1. gaseous YI: PBE0-D3(BJ) r(Y-I) between the central atom and the ligand 2.771 Å, IAO charge on the central Y 0.33 e, net atomic charge of the central yttrium atom by Bader partitioning 0.68 e
2. gaseous YI3⁻, doublet, anion of: yttrium triiodide: ωB97X-D3(BJ) r(Y-I) (center to ligand) 2.845 Å, ∠I–Y–I 120 °
3. gaseous YI2, name: yttrium diiodide: ωB97X-D3(BJ) r(Y-I) (center to ligand) 2.738 Å, ∠I–Y–I 138 °